Computed values

1. PtInSb [F-43m]: r²SCAN average Pt Bader charge -1.12 e, average In Bader charge 0.79 e, average Sb Bader charge 0.33 e
2. RhPt9Cu2 [P4/mmm]: r²SCAN average Rh Bader charge 0.33 e, average Pt Bader charge -0.15 e, average Cu Bader charge 0.49 e
3. hexagonal SrPt4Ga6 [No. 187]: r²SCAN average Sr Bader charge 1.42 e, average Pt Bader charge -1.24 e, average Ga Bader charge 0.59 e
4. orthorhombic Sc2NbN3 [No. 62]: r²SCAN average Sc Bader charge 1.81 e, average Nb Bader charge 1.96 e, average N Bader charge -1.86 e
5. La5Fe2Al3 [Cmcm]: r²SCAN average La Bader charge 0.91 e, average Fe Bader charge -1.41 e, average Al Bader charge -0.57 e
6. hexagonal YAuGe [No. 186]: r²SCAN average Y Bader charge 1.78 e, average Au Bader charge -1.24 e, average Ge Bader charge -0.54 e
7. monoclinic ThVO4F [No. 12]: r²SCAN average Th Bader charge 2.94 e, average V Bader charge 2.30 e, average O Bader charge -1.11 e, average F Bader charge -0.78 e
8. Rb6I5Cl [C2/m]: r2SCAN+rVV10 average Rb Bader charge 0.83 e, average I Bader charge -0.82 e, average Cl Bader charge -0.87 e
9. orthorhombic Sr2Al3Si4 [No. 64]: r²SCAN average Sr Bader charge 1.30 e, average Al Bader charge 1.45 e, average Si Bader charge -1.74 e
10. monoclinic Zr2Nb4C3Sb3 [No. 15]: r²SCAN average Zr Bader charge 1.67 e, average Nb Bader charge 1.32 e, average C Bader charge -1.96 e, average Sb Bader charge -0.91 e
11. monoclinic K2SnCl4F2 [No. 12]: r2SCAN+rVV10 average K Bader charge 0.89 e, average Sn Bader charge 2.38 e, average Cl Bader charge -0.65 e, average F Bader charge -0.77 e
12. rhombohedral Ag3NSeO3 [No. 161]: r²SCAN average Ag Bader charge 0.60 e, average N Bader charge -1.18 e, average Se Bader charge 2.66 e, average O Bader charge -1.10 e
13. tetragonal ScAg8Zn4 [No. 139]: r²SCAN average Sc Bader charge 1.62 e, average Ag Bader charge -0.29 e, average Zn Bader charge 0.17 e
14. triclinic C10H9CuN2O8 [No. 2]: r2SCAN+rVV10 average N Bader charge -0.86 e, average H Bader charge 0.51 e, average Cu Bader charge 0.69 e, average C Bader charge 0.63 e, average O Bader charge -1.23 e
15. orthorhombic ZrSnSe4 [No. 31]: r2SCAN+rVV10 average Zr Bader charge 2.06 e, average Sn Bader charge 1.36 e, average Se Bader charge -0.86 e
16. tetragonal CsRbCu2F8 [No. 82]: r²SCAN average Cs Bader charge 0.94 e, average Rb Bader charge 0.93 e, average Cu Bader charge 1.57 e, average F Bader charge -0.63 e
17. trigonal Rb3P2Cl9 [No. 164]: r2SCAN+rVV10 average Rb Bader charge 0.88 e, average P Bader charge 1.26 e, average Cl Bader charge -0.57 e
18. cubic Ho3Ni6Si2 [No. 229]: r²SCAN average Ho Bader charge 1.39 e, average Ni Bader charge -0.53 e, average Si Bader charge -0.42 e
19. monoclinic La2Zn2Ga [No. 12]: r²SCAN average La Bader charge 1.18 e, average Zn Bader charge -0.68 e, average Ga Bader charge -1.01 e
20. monoclinic CsHgAsSe3 [No. 14]: r2SCAN+rVV10 average Cs Bader charge 0.82 e, average Hg Bader charge 0.38 e, average As Bader charge 0.48 e, average Se Bader charge -0.56 e
21. tetragonal InGa2Al2 [No. 127]: r²SCAN average In Bader charge 0.11 e, average Ga Bader charge -0.64 e, average Al Bader charge 0.58 e
22. monoclinic Zr6C2NS3 [No. 12]: r²SCAN average Zr Bader charge 1.78 e, average C Bader charge -2.24 e, average N Bader charge -1.97 e, average S Bader charge -1.41 e
23. monoclinic CaPdGa11 [No. 12]: r²SCAN average Ca Bader charge 1.41 e, average Pd Bader charge -0.72 e, average Ga Bader charge -0.06 e
24. monoclinic Hf4NiPt3 [No. 6]: r²SCAN average Hf Bader charge 1.75 e, average Ni Bader charge -1.19 e, average Pt Bader charge -1.94 e